Calculated properties

compound, space group, theory, result
orthorhombic La2AuAlSe5, Cmc2_1, r2SCAN+rVV10, effective electron mass in the a direction 0.57 m_0; electron effective mass me* along the c direction 0.91 m_0; me* along b 21 m_0
monoclinic Cs2Li2SrBr6, C2/m, r2SCAN+rVV10, electron mass 4° off the ab-plane normal 0.36 m_0; conduction-band effective mass at 4° from the a axis 0.41 m_0; me* along b 0.42 m_0
tetragonal Rb3MnF7, P4/mbm, r2SCAN+U, electron effective mass me* along the c direction 10 m_0
Sr2(O2)Br3, C2/m, r2SCAN+rVV10, me* along b 13 m_0; electron effective mass me* along the c direction 44 m_0
trigonal CsNaTcBr6, P-31c, r2SCAN+rVV10, ab-plane effective electron mass 9.0 m_0
hexagonal RaSrMn2O6, P6_3/mmc, r2SCAN+U, ab-plane effective electron mass 3.0 m_0; electron effective mass me* along the c direction 1.5 m_0
rhombohedral TlLuS2, R-3m, r²SCAN, ab-plane effective electron mass 0.91 m_0; electron effective mass me* along the c direction 0.65 m_0
C2H5Li2NO6S, Pna21, r2SCAN+rVV10, me* along b 2.8 m_0; electron effective mass me* along the c direction 3.8 m_0
wurtzstannite CZTS, -, r²SCAN, electron effective mass me* along the c direction 0.13 m_0; effective electron mass in the a direction 0.15 m_0; me* along b 0.17 m_0
Rb3K2AuSb2, R-3m, r2SCAN+rVV10, ab-plane effective electron mass 0.25 m_0; electron effective mass me* along the c direction 0.19 m_0
Bi14O20(SO4), Cm, r²SCAN, me* along b 0.49 m_0; electron mass 19° off the ab-plane normal 1.0 m_0; conduction-band effective mass at 19° from the a axis 1.3 m_0
Cs2WO4, Pnma, r²SCAN, me* along b 0.48 m_0; electron effective mass me* along the c direction 0.54 m_0; effective electron mass in the a direction 0.68 m_0